Simulation summary

Task: estimate the r2SCAN+D3(BJ) result for AtBr3Hg2 (space group Cm, monoclinic).
Answer: ⟨dNN⟩ for At 2.719 Å and ⟨dNN⟩ for Br 2.504 Å